Calculated properties

- Mo2Be2Mg3N6 (space group P-3m1): DFT (r2SCAN) average volume per atom 9 Å³ per atom
- TiVGaC (space group P63mc), neutral C vacancy, C-rich: DFT (r2SCAN) formation energy 3.2 eV
- Mo2Ga3La3O12 (space group P1): DFT (r2SCAN) bulk modulus B_0 110 GPa
- WSc4Lu2N8 (space group P-4m2): DFT (r2SCAN) E_f -1.7 eV/atom
- BaSrSn (space group Pnma): DFT-PBEsol bulk modulus B_0 26 GPa
- Sc6K2Te9 (space group P-62m): DFT-PBEsol E_f -1.2 eV/atom
- AlZnPS (space group Pmc2_1): DFT (r2SCAN) theoretical band gap E_g 2.7 eV
- CsNaZnGeP4 (space group I-4), face: (0 0 1): a learned potential, on slabs that it relaxed and DFT didn't average surface energy of the equilibrium crystal shape from slabs relaxed with a machine-learned potential rather than DFT 0.57 J/m^2, area fraction of the dominant facet family in the Wulff shape (MLIP-relaxed slabs, no DFT relaxation) 25 %, equilibrium crystal shape (ECS) flatness (slabs relaxed by ML potential, not DFT) 1, elongation of the Wulff construction from slabs optimized with a machine learning interatomic potential but not with DFT 1.35, Wulff shape sphericity (MLIP-relaxed slabs, no DFT relaxation) 0.95, relative area of the {001} form in the equilibrium morphology (slabs optimised with a machine-learning force field, not by DFT) 0.00 %
- rhombohedral bismuth telluride (space group R-3m): hybrid DFT (HSE06) theoretical min. direct gap 0.91 eV; vs expt.: smallest direct gap 0.18 eV
- Ti3MgLi2O8 (space group P6_3mc): DFT (r2SCAN) average volume per atom 10 Å³ per atom
- Cs4Ta3Ni3As6 (space group C222): r2SCAN+rVV10 theoretical band gap E_g 0.0 eV
- Sn2Cu4K (space group R-3m): r2SCAN+rVV10 crystallographic density D_x 6.15 g/cm³, energy relative to competing phases 60 meV per atom, atomisation energy per atom 3.54 eV/atom, density of states at the Fermi level 0.25 per eV per atom